Simulation summary

Calculations on CdInGaSe2Te2 (C2) with HSEsol yield a V/N of 30 Å^3/atom. With GGA-PBEsol, we obtain for La$_{4}$Se$_{3}$SCl$_{4}$ (Pm) a bulk modulus K of 72 GPa. With HSE, we obtain for YMn2Pb2 (I4/mmm, no. 139) (remark: not the ground state) a formation enthalpy of -0.1 eV per atom. With GGA-PBEsol, we obtain for HfScCu (P4/mmm) (remark: doubtful) a phonon contribution to the basal-plane electrical resistivity at 300 K of 121.7 uOhm cm, a phonon-limited electrical resistivity ρ$_{c}$ at 300 K of 296.5 uOhm cm, an electron-phonon coupling parameter of 1.858 and an electron mean free path (EMFP) at 300 K of 0.946 nm. Calculations on CaSiTeO$_{6}$ (P-6c2) (+4.5% [0001] uniaxial strain) with r²SCAN+D3(BJ)-ATM yield a V/N of 12 Å^3/atom. With r²SCAN, we obtain for Sr$_{2}$ThLi$_{2}$Se$_{5}$ (C2/m) a lowest Γ-point phonon frequency excluding acoustic modes (imaginary reported as negative) of 56.25 cm-1, a one-third of the trace of the high-frequency dielectric tensor of 5.430 and an orientationally averaged refractive index in the long-wavelength limit of 2.330. Calculations on ordered Hg$_{0.75}$Zn$_{0.25}$Se (R3m) ((11-20) plane strained biaxially by +1%) with r²SCAN (remark: without LO-TO splitting) yield an ω$_{max}$(Γ) of 211 cm-1. With DFT-LDA, we obtain for Rb$_{2}$TiF$_{6}$ (Fm-3m) a V/N of 16 Å^3/atom. Calculations on Na$_{3}$ZnF$_{6}$ (C2/m) with r²SCAN yield a density of states within about 0.2 eV of the Fermi energy of 0.966 states/eV per atom, a polycrystalline shear modulus in the Voigt-Reuss-Hill approximation of 17.17 GPa, a Young's modulus (Voigt–Reuss–Hill average) of 46.43 GPa, a polycrystalline Poisson's ratio ν (Hill average) of 0.352, a polycrystalline P-wave velocity of 4.783 km/s and a v$_{t}$ (polycrystal) of 2.283 km/s. With r²SCAN, we obtain for PtNi3 (R-3m) (+1.5% shear strain between [1-100] and [0001]) a lowest Γ-point phonon frequency excluding acoustic modes (imaginary reported as negative) of 80.26 cm-1. Calculations on Ni3Sn (P63/mmc) (+0.8% biaxial strain in the (0001) plane) with GGA-PBEsol yield a density of states within about 0.2 eV of the Fermi energy of 0.605 states/eV per atom, an elastic strain energy of 1.660 meV/atom and an average of the two in-plane principal stresses (tension taken as positive) of 2.601 GPa. With GGA-PBEsol, we obtain for HgZn$_{5}$S$_{4}$Te$_{2}$ (Cm) (remark: without LO-TO splitting) an ω$_{max}$(Γ) of 311 cm-1. Calculations on LiNbO3-type ZnSnO$_{3}$ (R3c) (+0.75% [0001] uniaxial strain) with r²SCAN yield an avg. transverse strain ε$_{T}$ of -0.196 %. With HSE, we obtain for Mn$_{2}$BiS (C2/m) a V/N of 22 Å^3/atom. Calculations on Hg$_{4}$Zn$_{2}$S$_{3}$Se$_{3}$ (P3m1) with PBEsol+U yield a V/N of 25 Å^3/atom. Calculations on ordered Sn$_{0.25}$Si$_{0.75}$ (P-4m2) (+3% [100] uniaxial strain) with PET-MAD-S 1.6 (machine-learned potential) yield a V/N of 24 Å^3/atom. With r²SCAN, we obtain for RbKAuP (P2$_{1}$/m) (remark: doubtful) a one-third of the trace of the high-frequency dielectric tensor of 5.950 and an orientationally averaged refractive index in the long-wavelength limit of 2.439. Calculations on KNa$_{2}$BiBr$_{6}$ (R3) with revTPSS (remark: doubtful: it includes the strain energy of another functional's geometry) yield a formation enthalpy of -1.4 eV per atom. Calculations on La$_{3}$CSb (Pm-3m) with DFT-LDA yield a lowest Γ-point phonon frequency excluding acoustic modes (imaginary reported as negative) of 83.75 cm-1. With HSE, we obtain for CaBi2HfO6 (R3) (remark: without LO-TO splitting) an ω$_{max}$(Γ) of 667 cm-1. Calculations on TiTaNbAl$_{9}$ (Fmm2) with GGA-PBEsol yield a lowest Γ-point phonon frequency excluding acoustic modes (imaginary reported as negative) of 112.5 cm-1, an electron-phonon coupling parameter of 0.138 and an electron mean free path (EMFP) at 300 K of 15.54 nm. With r²SCAN, we obtain for PtNi$_{5}$ (P2/m) a lattice constant a of 3.590 Å, a unit-cell edge length b of 3.583 Å, a lattice parameter c of 5.631 Å, a ρ$_{calc}$ of 11.82 g/cm3, an average nearest-neighbor distance of 2.483 Å and a Pt–neighbour distance averaged over the 12 closest atoms of 2.553 Å. Calculations on Ca$_{3}$S$_{2}$Te (P-3m1) with GGA-PBEsol yield a hole effective mass m$_{h}$* harmonically averaged over directions of 0.423 mₑ, a polycrystalline shear modulus in the Voigt-Reuss-Hill approximation of 35.11 GPa, a Young's modulus (Voigt–Reuss–Hill average) of 86.28 GPa, a single-crystal elastic constant C11 of 96.57 GPa and a single-crystal elastic constant C12 of 27.47 GPa. Calculations on Ru$_{2}$AlNi (Pmm2) with MACE-MPA-0 (machine-learned potential) yield a bulk modulus K of 190 GPa.